formula & symmetry & system & method & remark & formation enthalpy [eV per atom] \\
\hline
CaCrF$_6$ (calcium chromium fluoride) & R-3 & - & r2SCAN meta-GGA & - & -3.33 \\
intermetallic CuPdAu$_2$In & P3m1 & - & DFT (PBEsol) & - & -0.14 \\
Li2MgCl4 & Cmmm & - & PET-MAD-S 1.6+D3(BJ) (machine-learned potential) & - & -2.18 \\
Cs$_2$In$_2$Bi$_2$S (cesium indium bismuth sulfide) & I4/mmm & - & PET-MAD-S 1.6 (machine-learned potential) & - & -0.51 \\
BiSF & P6$_3$mc & - & DFT-LDA & doubtful: it includes the strain energy of another functional's geometry & -1.37 \\
YAlSi$_2$ (yttrium aluminum silicide) & P-3m1 & - & OFR2 & - & -0.48 \\
tristrontium tungstate & C2/m & - & DFT (PBEsol) & - & -2.82 \\
CsLaCdSe$_3$ (cesium lanthanum cadmium selenide) & Cmcm & - & r2SCAN meta-GGA & - & -1.67 \\
BaScPd$_2$Sb$_2$ (barium scandium palladium antimonide) & P-3m1 & - & LAK & doubtful: it includes the strain energy of another functional's geometry & -0.97 \\
LiNbRuSi & F-43m & - & DFT-LDA & - & -0.55 \\
VB$_4$ (vanadium boride) & Immm & - & DFT (PBEsol) & - & -0.34 \\
Cs$_3$TaO$_4$ (cesium tantalum oxide) & I-42m & - & DFT-LDA & - & -2.58 \\
Li2AuBi & Cmcm & - & PET-OMat-S (machine-learned potential) & - & -0.42 \\
Cs$_4$BeAs$_2$ (cesium beryllium arsenide) & R-3m & - & HSE06 hybrid DFT & - & -0.46 \\
Al$_2$SnS (aluminum tin sulfide) & I-42d & - & SevenNet-0 (machine-learned potential) & - & -0.34 \\
HfZrC$_2$ (hafnium zirconium carbide) & P-6m2 & - & MACE-MPA-0 (machine-learned potential) & - & -0.87 \\
intermetallic PtPdAuGa & P4mm & - & PET-OMAD-S (machine-learned potential) & - & -0.42 \\
AgCd$_2$GaTe$_4$ (silver cadmium gallium telluride) & I-42m & - & r2SCAN meta-GGA & doubtful: it includes the strain energy of another functional's geometry & -0.45 \\
intermetallic Ta$_4$AlW$_5$ & P4/mmm & - & HSE06 hybrid DFT & - & -0.03 \\
Ba$_2$AgGa$_2$O$_6$ (barium silver gallium oxide) & C2/m & - & LAK & doubtful: it includes the strain energy of another functional's geometry & -2.14 \\
intermetallic Sc$_5$In$_3$ & Cmmm & - & r2SCAN meta-GGA & doubtful: it relaxed to a cell whose proportions differ from the given one's by over 8% & -0.44 \\
MnFe$_5$CoGe (manganese iron cobalt germanide) & P2/m & 29% unlike-species pairs, P2/m ordering & DFT (PBEsol) & - & -0.04 \\
NbSn$_3$S$_2$Se$_6$ & P3m1 & - & N12 & doubtful: it includes the strain energy of another functional's geometry & -0.41 \\
intermetallic ZnSnBi$_2$ & P4/mmm & - & PET-OMat-S (machine-learned potential) & - & 0.16 \\